DFT results

We ran PBEsol on Ba3PtN in Pm-3m and found that its formation energy per atom is -0.4 eV per atom.
We ran PBEsol on NaHgSbSe4 in I-4 and found that its formation energy per atom is -0.3 eV per atom.
When ZrPtNiGa in P-6m2 is calculated with r2SCAN, the formation energy per atom is -0.8 eV per atom.
We ran r2SCAN on ZnZr2N in R-3m and found that its formation energy per atom is -1.1 eV per atom.
We ran OFR2 on CaRh2 in Fd-3m and found that its formation energy per atom is -0.4 eV per atom.
When ordered Mg0.4Cd0.2Zn0.4O in I-4m2 is calculated with optB86b-vdW, the formation energy per atom is -2.0 eV per atom.
We ran MS1 on Ti6Ga2O in Fm-3m and found that its formation energy per atom is -0.9 eV per atom.
We ran HSE06 on Cs3Sc2AlSb3H3 in R3 and found that its formation energy per atom is -0.5 eV per atom.
When Cs5HBr4 in C2/m is calculated with r2SCAN+D3(BJ)-ATM+SOC (remark: doubtful: it includes the strain energy of another functional's geometry), the formation energy per atom is -1.8 eV per atom.
We ran r2SCAN+rVV10 on TaRu2Pt in I-4m2 and found that its formation energy per atom is -0.4 eV per atom.
We ran optB88-vdW on ScAu5 in P4/mmm and found that its formation energy per atom is -0.4 eV per atom.
When BaMnRhP2 in I-4m2 is calculated with r2SCAN, the formation energy per atom is -0.9 eV per atom.
We ran SevenNet-0+D3(BJ) (machine-learned potential) on ordered Hg0.25Mg0.75Te in Amm2 and found that its formation energy per atom is -0.6 eV per atom.
When Co3NiMn4 in Im-3m is calculated with mBEEF, the formation energy per atom is -0.2 eV per atom.
When Ta2MoSi in P4_2/mmc is calculated with PET-OMAD-S (machine-learned potential), the formation energy per atom is -0.4 eV per atom.
We ran PBEsol on Ta6ZnGa2Al3 in C2 and found that its formation energy per atom is -0.2 eV per atom.
When Pd5In in R32 is calculated with HSE06, the formation energy per atom is -0.4 eV per atom.
We ran PBEsol on ordered Cd0.6Mg0.4Se0.2Te0.8 in R3m and found that its formation energy per atom is -0.6 eV per atom.
When ordered Mg0.2Cd0.8S0.6Te0.4 in R3m is calculated with MACE-MPA-0 (machine-learned potential), the formation energy per atom is -0.6 eV per atom.
We ran vdW-DF3-opt2 on TiPt2Cu in I4/mmm and found that its formation energy per atom is -0.8 eV per atom.
When Li2HgSiTe4 in I-42m is calculated with HSE06, the formation energy per atom is -0.6 eV per atom.
When Zr2Rh2AsP in P-4m2 is calculated with LDA (remark: doubtful: it includes the strain energy of another functional's geometry), the formation energy per atom is -1.1 eV per atom.
When ordered Mg0.6Zn0.4S in R-3m is calculated with PBEsol, the formation energy per atom is -1.1 eV per atom.
We ran vdW-DF3-opt1 on TiSn2S4Se2 in P-3m1 and found that its formation energy per atom is -0.7 eV per atom.
When CrFeCoPb in F-43m is calculated with LDA, the formation energy per atom is 0.5 eV per atom.
We ran PBEsol on Be3CdS3Se in R3m and found that its formation energy per atom is -0.8 eV per atom.
We ran PBEsol on TiCu2Pt2 in I4/mmm and found that its formation energy per atom is -0.3 eV per atom.
We ran PET-OMat-S (machine-learned potential) on LiRuPdIn in F-43m and found that its formation energy per atom is -0.1 eV per atom.
When PbO2 in I4_1/amd is calculated with SevenNet-l3i5 (machine-learned potential), the formation energy per atom is -0.8 eV per atom. In the lab, PbO2 (rutile, P42/mnm) shows a formation enthalpy of -277 kJ/mol (298 K).
We ran PBEsol on In2PBi in I-42d and found that its formation energy per atom is 0.0 eV per atom.
When Ga2BAlN3P in Pm is calculated with HSE06, the formation energy per atom is -0.7 eV per atom.
We ran MACE-MPA-0 (machine-learned potential) on Ti2TaSn in Fm-3m and found that its formation energy per atom is -0.2 eV per atom.